DFT results

## monoclinic Sn3GaCuO8 in #8, neutral O vacancy (site 2 of 6), 26-atom host supercell
hybrid DFT (HSE06) results
density of electronic states g(E) within roughly 0.4 eV on either side of the Fermi level: 0.000 states/eV per atom

## rhombohedral AuCo2Si4 in #166, Cd atom occupying an Au lattice site, sublattice concentration 1/4
HISS results
density of electronic states g(E) within roughly 0.4 eV on either side of the Fermi level: 0.260 states/eV per atom

## tetragonal Ga4Fe4Y3 in #121, neutral Ga-on-Fe antisite, 33-atom host supercell
hybrid DFT (HSE06) results
remark: doubtful
total spin magnetic moment of the cell: 30.16 μB

## tetragonal Sn3CdSe4(110) slab in #123, 5.9 Å slab
BLYP results
calculated minimum direct band gap: 0.908 eV